DFT results

Task: estimate the r2SCAN+rVV10 result for a free-standing (101) film of 6 cation layers cut from tetragonal (P42/nmc) ZrO2 (indexed on a 3.6 × 3.6 × 5.2 Å cell, 1×2 cell, bare, doped with 2 Al for Zr and 1 O vacancy per 91 Å² cell, dopants in the middle layers) (remark: not checked against measurements).
Answer: energy of solution with corundum consumed and monoclinic ZrO2 released 1.060 eV per Al and doping-induced change in vacuum-level offset (absolute value) 0.26 eV